First-principles data

When orthorhombic Zn6HgMgS4Se4 (Fmm2, #42) is calculated with PET-OMat-S (machine-learned potential), the transverse speed of sound in a polycrystal is 2.312 km/s and the elastic Debye temperature is 270.6 K.
We ran PET-OMAD-S (machine-learned potential) on monoclinic TaTi2Si4Ge2 (C2, #5) and found that its transverse speed of sound in a polycrystal is 3.893 km/s and its elastic Debye temperature is 525.5 K.
When monoclinic LiRbH2Br2Cl2 (C2, #5) is calculated with PET-MAD-S 1.6 (machine-learned potential), the transverse speed of sound in a polycrystal is 1.581 km/s and the elastic Debye temperature is 178.0 K.
We ran DFT (PBEsol) on monoclinic Cd2CaCs2S4 (C2/m, #12) and found that its transverse speed of sound in a polycrystal is 1.947 km/s and its elastic Debye temperature is 212.4 K.
We ran DFT-LDA on Zr6Co4AgAu (I4/mmm) and found that its transverse speed of sound in a polycrystal is 1.985 km/s and its elastic Debye temperature is 264.1 K.
We ran DFT (PBEsol) on monoclinic Bi5Pb2Ba4 (P2/m, #10) and found that its transverse speed of sound in a polycrystal is 1.382 km/s and its elastic Debye temperature is 137.6 K.
We ran EAM (force field) on monoclinic Au3Pt2Fe (Cm, #8) and found that its transverse speed of sound in a polycrystal is 1.523 km/s and its elastic Debye temperature is 207.2 K.
When monoclinic GaInAl2TeSeS2 (Pm, #6) is calculated with DFT (PBEsol), the transverse speed of sound in a polycrystal is 1.607 km/s and the elastic Debye temperature is 179.2 K.
When monoclinic TiGeN2O (Cc, #9) is calculated with DFT (PBEsol), the transverse speed of sound in a polycrystal is 3.276 km/s and the elastic Debye temperature is 437.7 K.
When orthorhombic Sn2Y3Ge2 (Cmcm, #63) is calculated with PET-MAD-S 1.6 (machine-learned potential), the transverse speed of sound in a polycrystal is 2.510 km/s and the elastic Debye temperature is 284.5 K.
When triclinic InLiCa10 (P-1, #2) is calculated with DFT (PBEsol), the transverse speed of sound in a polycrystal is 2.247 km/s and the elastic Debye temperature is 224.5 K.
We ran EAM (force field) on TiPt4Au4 (Cm) and found that its transverse speed of sound in a polycrystal is 1.269 km/s and its elastic Debye temperature is 169.9 K.
We ran DFT (PBEsol) on monoclinic MnTiO4 (P2/c, #13) (remark: not the ground state) and found that its transverse speed of sound in a polycrystal is 4.802 km/s and its elastic Debye temperature is 751.8 K.
When monoclinic Mg3CaB16 (Pm, #6) is calculated with MACE-MPA-0 (machine-learned potential), the transverse speed of sound in a polycrystal is 5.920 km/s and the elastic Debye temperature is 939.0 K.
When orthorhombic Pb5Sn3Ru (Amm2, #38) is calculated with DFT (PBEsol), the transverse speed of sound in a polycrystal is 1.124 km/s and the elastic Debye temperature is 126.7 K.
When monoclinic HgCd3MgSeTe4 (Cm, #8) is calculated with DFT (PBEsol), the transverse speed of sound in a polycrystal is 1.527 km/s, the elastic Debye temperature is 159.7 K and the hole mass (harmonic mean over directions) is 0.147 m_e.